trigonal Al6N2P3As (P3m1, no. 156) by MACE-MPA-0 (machine-learned potential) (remark: without LO-TO splitting) => highest Γ-point phonon frequency 681 1/cm